Calculated properties

Crystal & Method & Result \\
\hline
bcc Li (110) grown on ZrSi2-type HfGe2 (021) & r²SCAN+rVV10 & interface separation energy 1.83 J/m^2; shortest interatomic distance across the interface 2.51 Å; contact potential difference Φ(Li) − Φ(HfGe2) -1.50 eV \\
tetragonal TiAl (101) grown on delafossite PtCoO2 (01-12), fit 4 & r²SCAN+rVV10 & interface separation energy 3.54 J/m^2; shortest interatomic distance across the interface 1.84 Å; contact potential difference Φ(TiAl) − Φ(PtCoO2) -0.563 eV \\